Simulation summary

[RPBE on r²SCAN geometries] TiN in No. 225, W_i diffusion (remark: not checked against measurements): migration energy for three-dimensional diffusion = 1.24 eV, transition-state solution energy of W, highest saddle, vs. elemental bulk W = 12.11 eV
[RPBE//r²SCAN+rVV10] hydroxylated α-cristobalite SiO2(101) with 4.9 single silanols per nm², etch step (*NH)(*O)2SiF + H(g) → (*O)2SiHF + *NH• (H• breaking the Si-N back bond, from the Si side; NH in place of one of the site's O neighbours), cell area 1.63 nm² (remark: r2SCAN+rVV10 missed its lab check on barriers; semilocal DFT tends to lower or remove radicals' barriers; the saddle may be that of another motion): ΔE‡ relative to the adsorbed state = 1.72 eV, transition-state energy relative to the separated reactants = 1.77 eV, largest cumulative energy rise between any state and a later one on the reaction pathway = 1.77 eV